SevenNet-l3i5 (machine-learned potential) gives orthorhombic Cd3 Mg2 Se2 Te3 in Imm2 a modulus of rigidity (Hill average) of 12.66 GPa, an E_Hill of 33.94 GPa, a Poisson's ratio νH in the Hill approximation of 0.341, a polycrystalline longitudinal elastic wave velocity vl of 3.341 km s⁻¹, a polycrystalline transverse sound velocity of 1.643 km s⁻¹ and a Debye temperature (elastic) of 171.6 K.